Simulation summary

With rev-vdW-DF2, we obtain for a parallel bilayer of Bi2Se3 on InSe in AbbA AbCaB stacking (atomic planes listed from the bottom, A/B/C for anions, layers strained to share one in-plane unit cell) (remark: not checked against measurements; sensitive to the choice of valence shells) an energy relative to AbbA BcAbC stacking of 98.48 meV per unit cell and an interlayer spacing d (between the facing atomic planes) of 3.671 Å.